DFT results

[r²SCAN+rVV10] amorphous Zr79Hf21 oxide (remark: a learned potential made the glass): mean Born effective charge of hafnium = 5.09 e, mean Born effective charge of oxygen = -2.56 e, mean Born effective charge of zirconium = 5.14 e
[r²SCAN+rVV10] amorphous Ta0.5Bi0.45Ge0.05Ox (remark: a learned potential made the glass): mean Born effective charge of bismuth = 4.28 e, mean Born effective charge of germanium = 3.80 e, mean Born effective charge of oxygen = -2.51 e, mean Born effective charge of tantalum = 5.96 e
[r²SCAN+rVV10] amorphous La0.7Al0.15Zr0.1Hf0.05Ox (remark: a learned potential made the glass): mean Born effective charge of aluminum = 2.67 e, mean Born effective charge of hafnium = 4.73 e, mean Born effective charge of lanthanum = 4.07 e, mean Born effective charge of oxygen = -2.52 e, mean Born effective charge of zirconium = 4.86 e
[r²SCAN+rVV10] amorphous Al0.61Zr0.25Ti0.14Ox (remark: a learned potential made the glass): mean Born effective charge of aluminum = 2.96 e, mean Born effective charge of oxygen = -2.16 e, mean Born effective charge of titanium = 4.41 e, mean Born effective charge of zirconium = 4.86 e
[r²SCAN+rVV10] amorphous Al0.58Sr0.22Hf0.2Ox (remark: a learned potential made the glass): mean Born effective charge of aluminum = 2.69 e, mean Born effective charge of hafnium = 4.45 e, mean Born effective charge of oxygen = -2.01 e, mean Born effective charge of strontium = 2.47 e
[r²SCAN+rVV10] amorphous Si-B-O-N (cation ratio Si:B = 55:45, N/(N+O) = 0.37) (remark: a learned potential made the glass): mean Born effective charge of boron = 2.09 e, mean Born effective charge of nitrogen = -1.99 e, mean Born effective charge of oxygen = -1.73 e, mean Born effective charge of silicon = 3.26 e
[r²SCAN+rVV10] amorphous Si53Al47 oxynitride with 25% N (remark: a learned potential made the glass): mean Born effective charge of aluminum = 2.71 e, mean Born effective charge of nitrogen = -2.14 e, mean Born effective charge of oxygen = -1.81 e, mean Born effective charge of silicon = 3.20 e
[r²SCAN+rVV10] amorphous Si76Ba17B7 oxide (remark: a learned potential made the glass): mean Born effective charge of boron = 2.13 e, mean Born effective charge of barium = 2.57 e, mean Born effective charge of oxygen = -1.67 e, mean Born effective charge of silicon = 3.18 e
[r²SCAN+rVV10] amorphous Al-Y-O-N (cation ratio Al:Y = 50:50, N/(N+O) = 0.29) (remark: a learned potential made the glass): mean Born effective charge of aluminum = 2.53 e, mean Born effective charge of nitrogen = -2.58 e, mean Born effective charge of oxygen = -2.25 e, mean Born effective charge of yttrium = 3.61 e
[r²SCAN+rVV10] amorphous Hf92Al8 oxynitride with 27% N (remark: a learned potential made the glass): mean Born effective charge of aluminum = 3.06 e, mean Born effective charge of hafnium = 4.89 e, mean Born effective charge of nitrogen = -3.16 e, mean Born effective charge of oxygen = -2.59 e
[r²SCAN+rVV10] amorphous Zr0.71Ti0.14Al0.09Hf0.06Ox (remark: a learned potential made the glass): mean Born effective charge of aluminum = 3.12 e, mean Born effective charge of hafnium = 5.17 e, mean Born effective charge of oxygen = -2.55 e, mean Born effective charge of titanium = 4.88 e, mean Born effective charge of zirconium = 5.22 e
[r²SCAN+rVV10] amorphous Zn0.66In0.29Si0.05Ox (remark: a learned potential made the glass): mean Born effective charge of indium = 3.17 e, mean Born effective charge of oxygen = -2.06 e, mean Born effective charge of silicon = 3.22 e, mean Born effective charge of zinc = 2.10 e
[r²SCAN+rVV10] amorphous Si70Ba20Y10 oxynitride with 16% N (remark: a learned potential made the glass): mean Born effective charge of barium = 2.67 e, mean Born effective charge of nitrogen = -2.18 e, mean Born effective charge of oxygen = -1.86 e, mean Born effective charge of silicon = 3.14 e, mean Born effective charge of yttrium = 3.58 e
[r²SCAN+rVV10] amorphous Al0.43Si0.34Y0.23Ox (remark: a learned potential made the glass): mean Born effective charge of aluminum = 2.75 e, mean Born effective charge of oxygen = -1.86 e, mean Born effective charge of silicon = 3.20 e, mean Born effective charge of yttrium = 3.61 e
[r²SCAN+rVV10] amorphous Si58B42 oxynitride with 36% N (remark: a learned potential made the glass): mean Born effective charge of boron = 2.07 e, mean Born effective charge of nitrogen = -1.99 e, mean Born effective charge of oxygen = -1.70 e, mean Born effective charge of silicon = 3.21 e
[r²SCAN+rVV10] amorphous Si0.419C0.581:H (26 at.% H, ρ = 2.373 g/cm³) (remark: a learned potential made the glass): mean Born effective charge of carbon = -1.80 e, mean Born effective charge of hydrogen = -0.05 e, mean Born effective charge of silicon = 2.51 e
[r²SCAN+rVV10] amorphous SiAlOx (Si:Al = 85:15) (remark: a learned potential made the glass): mean Born effective charge of aluminum = 2.63 e, mean Born effective charge of oxygen = -1.62 e, mean Born effective charge of silicon = 3.19 e
[r²SCAN+rVV10] amorphous Al0.3Si0.3Mg0.26P0.14Ox (remark: a learned potential made the glass): mean Born effective charge of aluminum = 2.74 e, mean Born effective charge of magnesium = 2.08 e, mean Born effective charge of oxygen = -1.66 e, mean Born effective charge of phosphorus = 3.41 e, mean Born effective charge of silicon = 3.09 e
[r²SCAN+rVV10] amorphous Hf0.62Ta0.22Si0.16Ox (remark: a learned potential made the glass): mean Born effective charge of hafnium = 5.02 e, mean Born effective charge of oxygen = -2.35 e, mean Born effective charge of silicon = 3.67 e, mean Born effective charge of tantalum = 5.84 e
[r²SCAN+rVV10] amorphous Zr48Ta42Hf10 oxide (remark: a learned potential made the glass): mean Born effective charge of hafnium = 5.27 e, mean Born effective charge of oxygen = -2.54 e, mean Born effective charge of tantalum = 6.07 e, mean Born effective charge of zirconium = 5.35 e
[r²SCAN+rVV10] amorphous Si0.63Ca0.14Zn0.12Zr0.11Ox (remark: a learned potential made the glass): mean Born effective charge of calcium = 2.39 e, mean Born effective charge of oxygen = -1.78 e, mean Born effective charge of silicon = 3.23 e, mean Born effective charge of zinc = 2.04 e, mean Born effective charge of zirconium = 4.40 e
[r²SCAN+rVV10] amorphous Si0.55B0.24P0.21Ox (remark: a learned potential made the glass; the cells have voids): mean Born effective charge of boron = 2.28 e, mean Born effective charge of oxygen = -1.55 e, mean Born effective charge of phosphorus = 3.37 e, mean Born effective charge of silicon = 3.31 e
[r²SCAN+rVV10] amorphous Si0.68Al0.32Ox (remark: a learned potential made the glass): mean Born effective charge of aluminum = 2.62 e, mean Born effective charge of oxygen = -1.63 e, mean Born effective charge of silicon = 3.17 e
[r²SCAN+rVV10] amorphous Ta59La41 oxide (remark: a learned potential made the glass): mean Born effective charge of lanthanum = 4.38 e, mean Born effective charge of oxygen = -2.46 e, mean Born effective charge of tantalum = 5.69 e